Simulation summary

TaPd$_{3}$ in P2$_{1}$/m, copper substituting for palladium (site 4 of 4), sublattice concentration 1/24 by DFT (PBEsol) => ΔE$_{sub}$ 0.76 eV
Hf$_{4}$GeC$_{2}$P in P$\bar{6}$m2 by DFT (PBEsol) (remark: without LO-TO splitting) => highest-frequency Γ mode without LO–TO splitting 565 cm⁻¹
Bi$_{3}$TeS$_{2}$ in P$\bar{3}$m1, selenium substituting for sulfur (6-fold site), sublattice concentration 1/12 by HISS => theoretical energy gap between occupied and unoccupied states 0.031 eV
IrRh$_{2}$Pt (11$\bar{2}$0) in R$\bar{3}$m, thickness t = 4.1 Å by MS0 (remark: doubtful: it includes the strain energy of another functional's geometry) => γ$_{surf}$ 2.81 J m-2
iron(II) fluoride (100) in C2/m, thickness t = 7.7 Å by HSE06 hybrid DFT (remark: not the ground state) => E$_{vac}$ − E$_{VBM}$ 7.13 eV
HgP$_{2}$ (11$\bar{2}$0) in Cm, thickness t = 6.7 Å by r2SCAN meta-GGA => average nearest-neighbor distance ⟨d$_{NN}$⟩ 2.374 Å, film thickness measured between the outermost atomic centers 5.058 Å, shortest interatomic distance d$_{min}$ 2.185 Å
Sc3Rh4Zn in R-3m, (10-10) surface, 3.8 Å film by r2SCAN meta-GGA => work function Φ 3.76 eV
YNbSi (001) in P4/nmm, thickness t = 15.4 Å by HSE06 hybrid DFT => work function Φ 2.39 eV
SrAu$_{8}$Ag$_{3}$ in Cm, lithium substituting for silver (next to 4 Ag and 12 Au), Li doping level: 11.1% by r2SCAN meta-GGA => unit-cell parameter a 9.559 Å, b 5.513 Å, c-axis lattice parameter 9.621 Å, avg. dopant–NN distance (16 neighbors) 3.229 Å, volume change per atom 0.024 %
La$_{2}$SbO$_{2}$ (101) in I4/mmm, thickness t = 3.8 Å by r²SCAN+SOC (remark: doubtful: the cells may differ in a second way, such as a distortion that only some of them made, so their differences needn't come from the stated change) => DOS within ~0.2 eV of E$_{F}$ 0.453 states/eV per atom
Mg$_{3}$Zn$_{2}$Sn in P4/mmm by DFT (PBEsol) => DOS within ~0.2 eV of E$_{F}$ 0.381 states/eV per atom
MgTiPt6 in P4/mmm by OFR2 => DOS within ~0.4 eV of E$_{F}$ 0.588 states/eV per atom
LiNbO3-type zinc metagermanate in R3c by AM05 => theoretical largest energy gap near the Fermi level 1.761 eV, theoretical energy gap between occupied and unoccupied states 1.761 eV
L12 MnNi3 in Pm-3m, W substituting for Mn, 1 in 8 by PET-OMat-S (machine-learned potential) => ΔE$_{sub}$ 0.00 eV
BaAgGa$_{6}$ in P4/mmm, neutral barium vacancy defect, 32-atom supercell, referenced to the pure elements by SevenNet-0 (machine-learned potential) => E$_{f}$ 2.47 eV
Cr$_{2}$TiHf$_{2}$N$_{5}$ in Imm2 by r2SCAN meta-GGA => net magnetic moment μ 0.49 μB/atom
MgSnCoF$_{6}$ (11$\bar{2}$0) in P312, thickness t = 10.6 Å by HSE06 hybrid DFT (remark: doubtful: two programs disagree under PBEsol) => theoretical bandgap energy 4.79 eV
LaOsGe$_{3}$ in I4mm, tin substituting for germanium (6-fold site), Sn doping level: 3.7% by DFT (PBEsol) => DOS within ~0.4 eV of E$_{F}$ 0.370 states/eV per atom
Ag$_{2}$ZnGeTe$_{4}$ in I$\bar{4}$2m, neutral antisite zinc on the germanium sublattice, supercell size: 32 atoms by DFT (PBEsol) => DOS within ~0.4 eV of E$_{F}$ 0.344 states/eV per atom
Rb$_{2}$VF$_{2}$Cl$_{4}$ (110) in C2/m, thickness t = 5.6 Å by LDA+U => maximum site-projected spin moment 1.014 Bohr magnetons
Ti2CoZn in P4/mmm, (110) surface, 6.3 Å film by PET-OMat-S (machine-learned potential) => γ$_{surf}$ 1.63 J m-2
Sc$_{3}$Cu$_{6}$Ga$_{5}$ in C2/m by r²SCAN+SOC => DOS within ~0.4 eV of E$_{F}$ 0.472 states/eV per atom
Ba$_{2}$CuAu$_{3}$P$_{8}$ in C2 by r2SCAN meta-GGA => harmonic mean of the directional hole effective masses 0.234 m₀, BaAu$_{2}$P$_{4}$–BaCu$_{2}$P$_{4}$ mixing energy (Fddd endmembers as reference) 0.656 meV atom⁻¹
Na$_{3}$TaTe$_{4}$ in R3m by DFT (PBEsol) => electron effective mass m* 0.59 m₀